Calculated properties

Q: What does r²SCAN give for NbPd12Al3 (space group P4/mmm, no. 123)?
A: The EFG Vzz (Nb) is 0.52 ×10²¹ V/m², the (Vxx − Vyy)/Vzz at the Nb site is 0.00, the size of the Nb NMR quadrupolar coupling CQ is 4.00 MHz and the highest zero-field quadrupole resonance frequency of the Nb nuclei is 0.667 MHz.

Task: estimate the HSE06 result for K2Mn2(P2O7)F2 (space group Pbcn, no. 60).
Answer: computed smallest direct gap 4.92 eV